Simulation summary

Sr2Pd4P3 in I-4m2 by r2SCAN -> magnetic moment per atom 0.00 μB/atom
KZn(BH₄)Cl₂ in P2₁/m by r2SCAN+rVV10 -> magnetic moment per atom 0.00 μB/atom
NaLuCdTe₃ in Cmcm by r2SCAN+rVV10 -> magnetic moment per atom 0.00 μB/atom
ordered K₀.₅Na₀.₅CaCO₃F in P3̄m1 by r2SCAN -> magnetic moment per atom 0.00 μB/atom
Sb2Se2S in R-3m by r2SCAN+rVV10 -> magnetic moment per atom 0.00 μB/atom
LaIrIn₅ in P4/mmm by r2SCAN -> magnetic moment per atom 0.00 μB/atom
BaHoCu₂O₅ in P4/mmm by r2SCAN (remark: 4f moments left out) -> magnetic moment per atom 0.00 μB/atom
Tl₂TeO₃ in P2₁/c by r2SCAN+rVV10 -> magnetic moment per atom 0.00 μB/atom
CdI₂ in P4₂/nmc by r2SCAN+rVV10 -> magnetic moment per atom 0.00 μB/atom
PaBC in Cmcm by r2SCAN -> magnetic moment per atom 0.00 μB/atom
CuAu₂Sn₃Sb₃ in R3m by r2SCAN -> magnetic moment per atom 0.00 μB/atom
Li₅Zn₄Ta₇O₂₄ in R3 by r2SCAN -> magnetic moment per atom 0.00 μB/atom
ZrICl in P3m1 by PBE+D3 -> magnetic moment per atom 0.00 μB/atom
Y₂NiAs₂ in P6₃/mmc by r2SCAN -> magnetic moment per atom 0.00 μB/atom
TcOsAl₂ in P4/nmm by PBEsol -> magnetic moment per atom 0.00 μB/atom
Na₂Pb₂Te₃ in R3̄m by r2SCAN -> magnetic moment per atom 0.00 μB/atom
MnGe₃Te₄ in P3m1 by r2SCAN+rVV10 -> magnetic moment per atom 0.00 μB/atom
MgH₃SCl₃ in R3m by r2SCAN -> magnetic moment per atom 0.00 μB/atom
1T-TiS₂ by r2SCAN+rVV10 -> magnetic moment per atom 0.00 μB/atom
BiSn₂Se₃Br in Cm by r2SCAN+rVV10 -> magnetic moment per atom 0.00 μB/atom
Bi₄O₇ in P2₁2₁2₁ by r2SCAN+rVV10 -> magnetic moment per atom 0.00 μB/atom
Ba3HfBi5 in P63/mcm by r2SCAN+rVV10 -> magnetic moment per atom 0.00 μB/atom
B2 TlCl by r2SCAN -> magnetic moment per atom 0.00 μB/atom
ThRuGa2 in Cmcm by PBE -> magnetic moment per atom 0.00 μB/atom
Ca₄IrN₃ in C2/m by r2SCAN+rVV10 -> magnetic moment per atom 0.00 μB/atom
YNbCo2Ge2Si2 in Pmma by r2SCAN -> magnetic moment per atom 0.00 μB/atom
UV₂O₈ in C2/m by r2SCAN+rVV10 -> magnetic moment per atom 0.00 μB/atom
NaIn2Sn in P4/mmm by PBE -> magnetic moment per atom 0.00 μB/atom
CuNbCl₆ in P3 by r2SCAN+D4 -> magnetic moment per atom 0.00 μB/atom
MgCrHf₂N₄ in I4̄m2 by r2SCAN -> magnetic moment per atom 0.36 μB/atom
Na₃IrH₆ in P2₁/c by r2SCAN -> magnetic moment per atom 0.00 μB/atom
Mg₂HgIn in I4/mmm by r2SCAN -> magnetic moment per atom 0.00 μB/atom